Calculated properties

- Mg2Ru5AlP2 (P4/mbm): r2SCAN (remark: metallic, and in good metals electrons carry most of the heat) B/G 1.96, longitudinal wave velocity 6.47 km/s, speed of sound (transverse waves) 3.57 km/s, average elastic wave velocity vm 3.98 km/s, Debye temperature TD 489 K, minimum lattice thermal conductivity 1.3 W/m-K
- Ca-Ni-Pd compound Ca₃NiPd₈ (R3̄m, rhombohedral): r2SCAN (remark: metallic, and in good metals electrons carry most of the heat) B/G 2.44, longitudinal wave velocity 4.69 km/s, speed of sound (transverse waves) 2.42 km/s, average elastic wave velocity vm 2.71 km/s, Debye temperature TD 308 K, minimum lattice thermal conductivity 0.78 W/m-K
- calcium gallium aluminum sulfide (CaGaAlS₄) (Cmcm, orthorhombic): r2SCAN B/G 3.10, longitudinal wave velocity 5.58 km/s, speed of sound (transverse waves) 2.65 km/s, average elastic wave velocity vm 2.98 km/s, Debye temperature TD 313 K, minimum lattice thermal conductivity 0.75 W/m-K
- AgIn2PSe2 (I-4m2): r²SCAN+rVV10 B/G 3.46, longitudinal wave velocity 3.88 km/s, speed of sound (transverse waves) 1.77 km/s, average elastic wave velocity vm 2.00 km/s, Debye temperature TD 198 K, minimum lattice thermal conductivity 0.46 W/m-K